Calculated properties

Within B2GP-PLYP-D3(BJ)//ωB97X-D3(BJ), gaseous Mn(OH)(hfac) (name: (hexafluoroacetylacetonato)(hydroxo)manganese) (remark: not checked against measurements) is found to have an adiabatic ionization energy of 8.83 eV, a vertical electron affinity of 1.37 eV, an adiabatic electron affinity of 1.92 eV and an anion vertical detachment energy of 2.35 eV. Within r2SCAN, an additional calcium atom in the amorphous La2Si2O7 matrix (charge state +2, averaged over cells) (remark: a learned potential made the glass) is found to have a Bader charge of Ca (at the start of migration) of 1.64 e, a net spin moment (at the start of migration) of 0.0 μB, a distance from Ca to its nearest atom (at the start of migration) of 2.33 Å and a strain energy of the glass (at the start of migration) of 2.33 eV. Within PBEsol on HSE06 geometries, C substituting for O neighboring Mg substituting for Hf in m-HfO2 (charge 0, spin 1, on the O site with 3 Hf at a mean 2.08 Å, about C1 symmetry, nucleus: Mg with 6 O at 1.99 to 2.31 Å and 1 C at 2.36 Å, part of the defect, 2.36 Å from the atom with the most spin) (remark: the ground state is unsure) is found to have a net spin on the atom (in its Voronoi cell) of 0.027 electrons. Within LAK on r²SCAN geometries, an O atom (bonded to 1 In and 3 Zn; 2.78 Å from the defect) at an O vacancy with one H 4.6 Å away (charge -1; as H on metal; the missing O was bonded to 3 In and 1 Zn; the metals nearest to the vacant site are In at 1.7 Å, In at 2.3 Å, In at 2.5 Å, In at 2.5 Å and Zn at 3.5 Å) in amorphous indium zinc oxide with an atomic In:Zn ratio of 1:1 (remark: such values missed their lab check; a learned potential made the glass; it may ionize in a larger cell; metals trap two of the electrons, and in HSE06 such forms are almost never as stable as charge +1) is found to have a quadrupole coupling C_Q of ¹⁷O of -1.63 MHz.